First-principles data

At the OFR2 level, As on the Si site in tantalum disilicide [P3_112] (site fraction 1/18) shows a DOS within ~0.4 eV of E_F of 0.296 states/eV per atom.
At the LDA level, Zn on the Ga site in Y2Ir3Ga [R-3m] (site fraction 1/4) shows a DOS within ~0.4 eV of E_F of 0.643 states/eV per atom.